{"compound": "Na3AgH4 (sodium silver hydride)", "space_group": "Pmn2_1, orthorhombic", "method": "r²SCAN", "mean Bader charge (Na) [e]": 0.83, "mean Bader charge (Ag) [e]": -0.04, "mean Bader charge (H) [e]": -0.61}
{"compound": "Ba4RuIr2O10 (barium ruthenium iridium oxide)", "space_group": "Cmc2_1, orthorhombic", "method": "r²SCAN", "nearest neighbours (Ru–O) [Å]": 1.90, "nearest neighbours (Ir–O) [Å]": 1.97, "nearest neighbours (Ba–O) [Å]": 2.55}
{"compound": "Hf2ZrSb (hafnium zirconium antimonide)", "space_group": "Cmcm, orthorhombic", "method": "r²SCAN", "plasma frequency [eV]": 3.06, "rms Fermi velocity [×10⁵ m/s]": 3.99, "resistivity times mean free path [×10⁻¹⁶ Ω m²]": 22.0, "lowest plasma frequency [eV]": 1.57, "highest plasma frequency [eV]": 4.55, "resistivity times mean free path along best axis [×10⁻¹⁶ Ω m²]": 9.97}
{"compound": "FeIn2Te4 (iron indium telluride)", "space_group": "I-4, tetragonal", "method": "r2SCAN+rVV10", "net moment [μB/atom]": 0.00}
{"compound": "intermetallic Ca3Ni2Sn4", "space_group": "C2/m, monoclinic", "method": "r²SCAN", "elastic constant (C46) [GPa]": -1.6}
{"compound": "SrGa2As2 (strontium gallium arsenide)", "space_group": "R-3m, rhombohedral", "method": "r2SCAN+rVV10", "computed band gap [eV]": 0.00}
{"compound": "RbErS2", "space_group": "R-3m", "method": "r2SCAN+rVV10", "electron density of states mass [m_e]": 1.3, "effective density of conduction states at 300 K [per cm³]": 3.7e+19, "distance to the next conduction band [eV]": 2.60, "hole mass [m_e]": 0.85, "hole density of states mass [m_e]": 1.7, "effective density of valence states at 300 K [per cm³]": 5.8e+19}
{"compound": "AlWO4", "space_group": "Cmmm", "method": "r2SCAN+U shifted to the HSE06 gap", "computed onset above band gap [eV]": 0.24, "onset of direct absorption at 10 per μm [eV]": 3.07, "direct absorption at 589 nm [per μm]": 1.1, "efficiency of an ideal solar cell 0.5 μm thick by direct absorption [%]": 12.6}
{"compound": "SrScSi (strontium scandium silicide)", "space_group": "P4/nmm, tetragonal", "method": "r²SCAN", "largest spin moment within a sphere [μB]": 0.43}
{"compound": "Nb3Cl7 (niobium chloride)", "space_group": "Cmce, orthorhombic", "method": "r²SCAN", "mean Bader charge (Nb) [e]": 1.39, "mean Bader charge (Cl) [e]": -0.60}
{"compound": "intermetallic Sc5Ag2", "space_group": "Ibam, orthorhombic", "method": "r²SCAN", "mean Bader basin volume (Sc) [Å³]": 15.3, "mean Bader basin volume (Ag) [Å³]": 39.7}
{"compound": "Sc2TiIn3", "space_group": "Cmmm", "method": "r²SCAN", "nearest neighbours (Ti–Ti) [Å]": 3.01, "nearest neighbours (Ti–In) [Å]": 3.02, "nearest neighbours (Sc–In) [Å]": 3.07, "nearest neighbours (Sc–Sc) [Å]": 3.10}
{"compound": "Cs4AmF10", "space_group": "C2/m", "method": "r²SCAN", "nearest neighbours (F–F) [Å]": 2.00, "nearest neighbours (Am–F) [Å]": 2.17, "nearest neighbours (Cs–F) [Å]": 2.91}
{"compound": "Li2SrSnO4 (lithium strontium tin oxide)", "space_group": "I-42m, tetragonal", "method": "r2SCAN + spin-orbit coupling", "valence spin splitting [meV]": 0.00, "conduction spin splitting [meV]": 0.00}
{"compound": "Sc2Rh5B4 (scandium rhodium boride)", "space_group": "Fmmm, orthorhombic", "method": "r²SCAN", "interband ε2 (0.5 eV)": 23, "interband ε2 (0.75 eV)": 27, "interband ε2 (1 eV)": 41, "interband ε2 (1.25 eV)": 33, "interband ε2 (1.5 eV)": 26, "interband ε2 (2 eV)": 22}
{"compound": "CuGe12Si16P3", "space_group": "P1, triclinic", "method": "r²SCAN", "shear modulus [GPa]": 61.8, "Young's modulus [GPa]": 149, "Poisson ratio": 0.21, "density [g/cm³]": 3.71, "hydrostatic bulk modulus [GPa]": 85.8, "universal anisotropy index": 0.28}
{"compound": "Ge3Te4", "space_group": "C2/m, monoclinic", "method": "r2SCAN+rVV10", "nearest neighbours (Ge–Te) [Å]": 2.81}
{"compound": "MnCo2GaN (manganese cobalt gallium nitride)", "space_group": "P4/mmm, tetragonal", "method": "r²SCAN", "log moment slope with log volume": 1.03, "hydrostatic bulk modulus [GPa]": 187}
{"compound": "Ca2LaSnN", "space_group": "P4/mmm", "method": "r²SCAN", "remark": "metallic, and in good metals electrons carry most of the heat", "bulk over shear modulus": 1.26, "longitudinal sound speed [km/s]": 5.35, "transverse sound speed [km/s]": 3.32, "mean sound speed [km/s]": 3.66, "Debye temperature [K]": 375, "minimum lattice thermal conductivity [W/(m K)]": 0.79}
{"compound": "Rb3NiO2 (rubidium nickel oxide)", "space_group": "P4_12_12, tetragonal", "method": "r²SCAN", "magnetisation [T]": 0.081}
{"compound": "SrCa6O(PO4)4", "space_group": "R-3m, rhombohedral", "method": "r²SCAN", "gap slope with pressure [meV/GPa]": 43.9, "computed gap slope with log volume [eV]": -4.36, "computed least direct gap slope with log volume [eV]": -4.33, "hydrostatic bulk modulus [GPa]": 99.5}
{"compound": "Zr3Ti3CoAs2", "space_group": "P-62m", "method": "r²SCAN", "mean interband ε2 from 800 to 2500 nm": 39}
{"compound": "intermetallic TiNbPt14", "space_group": "P4/mmm, tetragonal", "method": "r²SCAN", "interband ε2 (0.5 eV)": 106, "interband ε2 (0.75 eV)": 73, "interband ε2 (1 eV)": 45, "interband ε2 (1.25 eV)": 55, "interband ε2 (1.5 eV)": 66, "interband ε2 (2 eV)": 36}
{"compound": "La4BiSb2As", "space_group": "P2/m", "method": "r2SCAN+rVV10", "interband ε2 (3 eV)": 11, "interband ε2 (5 eV)": 10}
{"compound": "intermetallic Sc3Co2Ga9", "space_group": "Immm, orthorhombic", "method": "r²SCAN", "field gradient Vzz (Co) [×10²¹ V/m²]": 1.74, "field gradient's asymmetry (Co)": 0.15, "quadrupole coupling size (Co) [MHz]": 17.6, "highest NQR line (Co) [MHz]": 3.77}
{"compound": "V13W3", "space_group": "Amm2", "method": "r²SCAN", "absorption of a small sphere in water (400 to 700 nm) [μm²/μm³]": 11, "absorption of a small sphere in water (700 to 1350 nm) [μm²/μm³]": 5.8}
{"compound": "Na4Pu3ZrS8", "space_group": "R-3m", "method": "r²SCAN", "net moment [μB/atom]": 1.00}
{"compound": "BiZnCrO5 (bismuth zinc chromium oxide)", "space_group": "P2_1/c, monoclinic", "method": "r2SCAN+U", "field gradient Vzz (Bi) [×10²¹ V/m²]": -46.3, "field gradient's asymmetry (Bi)": 0.42, "quadrupole coupling size (Bi) [MHz]": 472, "highest NQR line (Bi) [MHz]": 77.6, "field gradient Vzz (Zn) [×10²¹ V/m²]": 4.26, "field gradient's asymmetry (Zn)": 0.86}
{"compound": "intermetallic LaRhPt", "space_group": "P-6m2, hexagonal", "method": "r²SCAN", "mean Bader basin volume (La) [Å³]": 20.8, "mean Bader basin volume (Rh) [Å³]": 21.5, "mean Bader basin volume (Pt) [Å³]": 24.5}
{"compound": "SrPd6SiAs3", "space_group": "P-6m2", "method": "r²SCAN", "resistivity times mean free path along worst axis [×10⁻¹⁶ Ω m²]": 19.1}
{"compound": "CsCl-type HoRh", "method": "r²SCAN", "plasma frequency [eV]": 4.57, "rms Fermi velocity [×10⁵ m/s]": 5.97, "resistivity times mean free path [×10⁻¹⁶ Ω m²]": 15.0}
{"compound": "Rb2ZnNiF6 (rubidium zinc nickel fluoride)", "space_group": "Fm-3m, cubic", "method": "HSE", "computed band gap [eV]": 6.04}